Computed values

Within r2SCAN+U, the magnesium nickel iron oxide Mg₃₀NiFeO₃₂ in P4/mmm, No. 123 is found to have a 298 K rms displacement ⟨u_c²⟩^(1/2) of oxygen atoms of 0.063 Å and a 298 K rms displacement ⟨u_⊥c²⟩^(1/2) of oxygen atoms of 0.063 Å. the holmium molybdenum boride HoMoB₄ in Pbam, No. 55 was studied in r2SCAN meta-GGA, where its B rms displacement from equilibrium along a, ⟨u_a²⟩^(1/2), at 298 K equals 0.059 Å, its √⟨u_b²⟩ of B at 298 K equals 0.058 Å and its 298 K rms displacement ⟨u_c²⟩^(1/2) of boron atoms equals 0.063 Å. Within r2SCAN+U, beta-manganese tetraborate is found to have a Mn rms displacement from equilibrium along a, ⟨u_a²⟩^(1/2), at 298 K of 0.067 Å, a √⟨u_b²⟩ of Mn at 298 K of 0.070 Å, a 298 K rms displacement ⟨u_c²⟩^(1/2) of manganese atoms of 0.063 Å, a B rms displacement from equilibrium along a, ⟨u_a²⟩^(1/2), at 298 K of 0.059 Å, a √⟨u_b²⟩ of B at 298 K of 0.058 Å and a 298 K rms displacement ⟨u_c²⟩^(1/2) of boron atoms of 0.058 Å. the cesium palladium selenide Cs₂Pd₃Se₄ in Fmmm, No. 69 was studied in r2SCAN+rVV10, where its Se rms displacement from equilibrium along a, ⟨u_a²⟩^(1/2), at 298 K equals 0.133 Å, its √⟨u_b²⟩ of Se at 298 K equals 0.120 Å and its 298 K rms displacement ⟨u_c²⟩^(1/2) of selenium atoms equals 0.155 Å. MgCuP₄O₁₂ in C2/c, No. 15 was studied in r2SCAN meta-GGA, where its P rms displacement from equilibrium along a, ⟨u_a²⟩^(1/2), at 298 K equals 0.075 Å, its √⟨u_b²⟩ of P at 298 K equals 0.071 Å, its 298 K rms displacement ⟨u_c²⟩^(1/2) of phosphorus atoms equals 0.081 Å, its O rms displacement from equilibrium along a, ⟨u_a²⟩^(1/2), at 298 K equals 0.101 Å, its √⟨u_b²⟩ of O at 298 K equals 0.102 Å and its 298 K rms displacement ⟨u_c²⟩^(1/2) of oxygen atoms equals 0.104 Å. Ba₃Ge₆O₁₂N₂ in P3̄, No. 147 was studied in r2SCAN meta-GGA, where its 298 K rms displacement ⟨u_c²⟩^(1/2) of barium atoms equals 0.108 Å, its 298 K rms displacement ⟨u_⊥c²⟩^(1/2) of barium atoms equals 0.108 Å, its 298 K rms displacement ⟨u_c²⟩^(1/2) of germanium atoms equals 0.082 Å, its 298 K rms displacement ⟨u_⊥c²⟩^(1/2) of germanium atoms equals 0.077 Å, its 298 K rms displacement ⟨u_c²⟩^(1/2) of oxygen atoms equals 0.094 Å and its 298 K rms displacement ⟨u_⊥c²⟩^(1/2) of oxygen atoms equals 0.115 Å. the silver indium aluminum selenide Ag₂InAlSe₄ in I4̄, No. 82 was studied in r2SCAN+rVV10, where its 298 K rms displacement ⟨u_c²⟩^(1/2) of silver atoms equals 0.200 Å, its 298 K rms displacement ⟨u_⊥c²⟩^(1/2) of silver atoms equals 0.199 Å, its 298 K rms displacement ⟨u_c²⟩^(1/2) of indium atoms equals 0.130 Å, its 298 K rms displacement ⟨u_⊥c²⟩^(1/2) of indium atoms equals 0.132 Å, its 298 K rms displacement ⟨u_c²⟩^(1/2) of aluminum atoms equals 0.119 Å and its 298 K rms displacement ⟨u_⊥c²⟩^(1/2) of aluminum atoms equals 0.120 Å. Within r2SCAN meta-GGA, CaZnSn in P63mc is found to have a 298 K rms displacement ⟨u_c²⟩^(1/2) of calcium atoms of 0.096 Å, a 298 K rms displacement ⟨u_⊥c²⟩^(1/2) of calcium atoms of 0.103 Å, a 298 K rms displacement ⟨u_c²⟩^(1/2) of zinc atoms of 0.135 Å, a 298 K rms displacement ⟨u_⊥c²⟩^(1/2) of zinc atoms of 0.096 Å, a 298 K rms displacement ⟨u_c²⟩^(1/2) of tin atoms of 0.096 Å and a 298 K rms displacement ⟨u_⊥c²⟩^(1/2) of tin atoms of 0.085 Å. ZnCdSeS in R3m, No. 160 was studied in r2SCAN meta-GGA, where its 298 K rms displacement ⟨u_c²⟩^(1/2) of sulfur atoms equals 0.109 Å and its 298 K rms displacement ⟨u_⊥c²⟩^(1/2) of sulfur atoms equals 0.102 Å. Within r2SCAN meta-GGA, La₃ONS₂ in C2/m, No. 12 is found to have a N rms displacement from equilibrium along a, ⟨u_a²⟩^(1/2), at 298 K of 0.083 Å, a √⟨u_b²⟩ of N at 298 K of 0.085 Å, a 298 K rms displacement ⟨u_c²⟩^(1/2) of nitrogen atoms of 0.092 Å, a S rms displacement from equilibrium along a, ⟨u_a²⟩^(1/2), at 298 K of 0.112 Å, a √⟨u_b²⟩ of S at 298 K of 0.088 Å and a 298 K rms displacement ⟨u_c²⟩^(1/2) of sulfur atoms of 0.099 Å. Within r2SCAN meta-GGA, monoclinic neodymium niobate is found to have an O rms displacement from equilibrium along a, ⟨u_a²⟩^(1/2), at 298 K of 0.096 Å, a √⟨u_b²⟩ of O at 298 K of 0.086 Å and a 298 K rms displacement ⟨u_c²⟩^(1/2) of oxygen atoms of 0.094 Å. Within r2SCAN+rVV10, the cesium lanthanum cerium sulfide Cs₂La₂CeS₆ in C2/m, No. 12 is found to have a Cs rms displacement from equilibrium along a, ⟨u_a²⟩^(1/2), at 298 K of 0.168 Å, a √⟨u_b²⟩ of Cs at 298 K of 0.170 Å, a 298 K rms displacement ⟨u_c²⟩^(1/2) of cesium atoms of 0.126 Å, a La rms displacement from equilibrium along a, ⟨u_a²⟩^(1/2), at 298 K of 0.091 Å, a √⟨u_b²⟩ of La at 298 K of 0.090 Å and a 298 K rms displacement ⟨u_c²⟩^(1/2) of lanthanum atoms of 0.129 Å.